First-principles data

r2SCAN predicts that Mg1 Sb2 (Pna2_1) has an effective mass of electrons of 0.46 m0.

HSE06 gives Cu1 Lu1 O1 Te1 (P4/nmm) an effective mass of electrons of 1.24 m0.

HSE06 predicts that Ca1 Mg5 P4 (P-3m1) has an effective mass of electrons of 0.40 m0.

PBEsol predicts that Al2 In2 P1 Sb3 (Pmm2) (remark: doubtful: two programs disagree under PBEsol) has an effective mass of electrons of 0.05 m0.